Calculated properties

Crystal & Symmetry & Case & Functional & Remark & Ionization potential (IP) [eV] \\
\hline
Bi2Y2Se3Te3 & Cm & freestanding sheet, 1L & r2SCAN+rVV10 & doubtful & 5.32 \\
GaIn2P3 & I-4m2 & (100)-oriented surface, slab thickness = 8.1 Å & DFT-LDA & - & 5.37 \\